At the HISS level, Pt substituting for Zn in ZnGeO3 in Pnma (1 in 8) shows a calculated widest gap near the Fermi level of 2.896 eV and a calculated gap between filled and empty levels of 2.896 eV. According to LDA, Pd3Se2 in Cmcm has a density of states within about 0.2 eV of the Fermi level of 0.637 states/eV per atom. At the MS1 level, Pt substituting for Ir in VIrAl2 in Fm-3m (1 in 8) (remark: doubtful: it includes the strain energy of another functional's geometry) shows a substitution energy of -0.60 eV. At the v2-sregTM level, the (100) surface of In3Ga2P5 in I-4m2 (4.0 Å film) shows an ionization potential of 5.44 eV. According to PBEsol0, the neutral H vacancy (V_H) in SrH4O2I2 in C2/m (27 atoms/cell) has a calculated gap between filled and empty levels of 2.998 eV, a net spin moment of the cell of 1 μB and a largest spin moment on one atom of 0.292 μB. At the HSE06 level, Zn3SSe2 in Cc shows a formation energy of -0.89 eV/atom. According to HSE06, Pd6Se7Cl in Pm (near pair) (remark: doubtful: it includes the strain energy of another functional's geometry) has an interaction energy of the pair (negative for attraction) of 0.123 eV. At the rev-vdW-DF2 level, Ti3Ta4NbC4 in P3m1 shows a density of states within about 0.4 eV of the Fermi level of 0.670 states/eV per atom. At the HSE06 level, the Ag3Cu(110) surface in P4/mmm (8.0 Å thick) shows a work function of 3.96 eV. At the r2SCAN level, the neutral Al vacancy (V_Al) in Ti2ZnAl in P4/mmm (32 atoms/cell) shows a mean outward shift of the defect site's first shell of neighbours of -0.007 Å and a largest shift of a host atom of 0.059 Å. According to PBEsol, Rh replacing vanadium (Rh_V) in L12 VPd3 (site fraction 1/8) has a density of states within about 0.4 eV of the Fermi level of 1.106 states/eV per atom, a spin polarisation near the Fermi level of 42.59 % and a largest spin moment on one atom of 1.313 μB. At the SOGGA level, the Mg8Ga(001) surface in I4/mmm (8.8 Å thick) shows a calculated band gap of 0.00 eV. At the r2SCAN level, Ti replacing Ta (Ti_Ta) in TaFeSi in Pnma (site fraction 1/8) shows a substitution energy of -0.30 eV. According to SCAN0, yttrium orthoaluminate perovskite has a calculated band gap of 8.60 eV. At the r2SCAN level, the neutral Cd vacancy (V_Cd) in Cs2Cd2SPo2 in C2/m (28-atom cell, μi = μi(pure element)) shows a formation energy of 2.83 eV. According to PBEsol, the neutral Y vacancy (V_Y) (3-fold site) in Y3N2 in R-3m (35-atom supercell, N-rich conditions) has a formation energy of 0.36 eV. At the PBEsol+DMFT level, the spinel manganese dioxide(001) surface (4.0 Å thick) (remark: not the ground state) shows a calculated band gap of 1.07 eV. In the lab, bulk MnO2 (β, P42/mnm) shows a band gap of 0.26 eV. At the PET-OMat-S (machine-learned potential) level, the (110) surface of Hf5MoFe4 in P4/mmm (8.8 Å film) shows a surface energy of 2.07 J/m2. At the PBEsol level, CeNiGa in P-62m shows a density of states within about 0.4 eV of the Fermi level of 1.980 states/eV per atom. According to SCAN+rVV10, the neutral Co vacancy (V_Co) in Ca3CoRhO6 in R-3c (44 atoms/cell) has a density of states within about 0.4 eV of the Fermi level of 0.395 states/eV per atom, a spin polarisation near the Fermi level of -72.13 %, a net spin moment of the cell of 15 μB and a largest spin moment on one atom of 2.918 μB. At the r²SCAN+rVV10 level, As replacing Se (As_Se) in Sn3Ge4SeTe6 in R3m (site fraction 1/4) shows a substitution energy of 0.81 eV. According to HSE06, Sb replacing Se (Sb_Se) (next to 3 Cu and 1 Ta) in Cu6TaNbSe8 in I-4m2 (site fraction 1/16) (remark: doubtful) has a net spin moment of the cell of 0.000 μB and a largest spin moment on one atom of 0.000 μB. At the HSE06 level, BeCdSe2 in I-42d shows a formation energy of -0.81 eV/atom. At the r2SCAN level, Ag6InGa8 in R-3 shows a lattice constant a of 7.698 Å and a lattice constant c of 16.05 Å.